compound, system, functional, remark, result
reaction (EtCp)* → cyclo[C(CHCH3)CHCHCHCH]* + H* on Ni/Si-terminated NiSi(111), -, rev-vdW-DF2, "this method missed its lab check; the barrier may be too low, as DFT didn't follow the whole path", reaction barrier measured from the adsorbed reactant 1.30 eV
rock-salt MgO with 12 Be for Mg in 16 formula units, "lowest arrangement found, stress-free, space group I4132", DFT (PBEsol), "not checked against measurements; the rock-salt cell is probably only metastable; the structure is a saddle, not a minimum; a negative frequency is imaginary", "ω_min of the optical phonons at Γ (32-atom cell, nonanalytic term excluded) -253 cm⁻¹; frequency of the highest zone-center optical mode (32 atoms per cell, no LO/TO splitting) 807 cm⁻¹"
(111)-oriented bixbyite In2O3 with a clean surface, "reaction In(HCOO)3* + 3 H* (on O) → In vacancy holding 3 H + In(HCOO)3(g) at a top In atom (originally bonded to 5 O), cell area 1.78 nm²", rev-vdW-DF2//r2SCAN+rVV10, not checked against measurements; a state may be metastable; the last uptake includes an O atom's return to its site, energy to desorb the etch product 3.03 eV
amorphous Si3N4 with 4.3 NH2 and 4.3 NH per nm², "reaction N-H* + AlCl3 → N-AlCl2* + HCl, 1.16 nm² cell", optB88-vdW//r2SCAN+rVV10, r2SCAN+rVV10 missed its lab check on barriers; its edge-sharing tetrahedra may be unusually reactive; one patch of a glass that a learned potential made; the slab has a lower form, activation barrier relative to the adsorbed state 1.03 eV; ΔETS (vs. separated reactants) -1.46 eV
WCl6 on trimethylsilylated α-cristobalite SiO2(101) (2.4 OSiMe3 and 2.4 OH per nm²), "molecular adsorption, coverage 0.61 nm⁻²", ωB97M-V//r2SCAN+rVV10, not checked against measurements; one of several forms of this termination, binding energy to the surface (negative if bound) -0.54 eV
breaking of the Si-N bond by NH2O⁻(aq) in SiN_x modeled as the cluster Si(OH)3-NHSiH3, "3 additional explicit water molecules, 1 M etchant, associative mechanism", r2SCAN-D4/SMD//B3LYP-D4, this method missed its lab check, "free energy of the pre-reaction complex with respect to the isolated reactants at 25 °C -22.5 kJ/mol; relative Gibbs energy of TS1 (Si-O formation, 25 °C, separated reactants taken as zero) 16.5 kJ/mol; G_rel of the 1st intermediate (adduct, T = 25 °C, referenced to separated reactants) -4.2 kJ/mol; Gibbs free energy of the second transition state (H transfer) relative to the separated reactants at 25 °C 27.7 kJ/mol; Gibbs free energy change from the separated reactants to the second intermediate, an adduct, at 25 °C 26.3 kJ/mol; ΔG(separated reactants → product complex) at 25 °C -37.4 kJ/mol"
non-crystalline InGaZnO4, "In atom (neighbours O at 1.98, 2.08, 2.10 and 2.10 Å; nearest metal Ga at 3.16 Å; 2.65 Å from the defect) at an O vacancy (charge +1; the missing O was bonded to 2 In and 2 Ga; nearest metals In at 2.0 Å, Ga at 2.1 Å, Ga at 2.3 Å, In at 2.6 Å and Zn at 2.9 Å)", r2SCAN meta-GGA, not checked against measurements; a learned potential made the glass; it may ionize in a larger cell; this method's Ga and In couplings were 30 to 70% too small in two measured radicals; the isotropic part lacks core polarization; this form is never the stable one in HSE06, isotropic ¹¹⁵In HFCC 195 MHz; smallest-magnitude principal value of the ¹¹⁵In hyperfine tensor 190 MHz; intermediate-magnitude principal value of the ¹¹⁵In hyperfine tensor 191 MHz; ¹¹⁵In A-tensor principal value (largest by absolute value) 204 MHz
Al(CH3CH(CH2)CH3)2Cl adsorbed on Al-terminated RuAl(100), -, rev-vdW-DF2, -, "closest Al(ads)–Ru(surf) contact 2.58 angstrom; minimum Al-Al bond length between adsorbate and surface 2.58 angstrom; closest C(ads)–Al(surf) contact 2.29 angstrom; closest Cl(ads)–Al(surf) contact 2.39 angstrom; longest Al-C bond length in the adsorbate 2.21 angstrom; r_max(C–C), adsorbate-internal bonds 1.54 angstrom"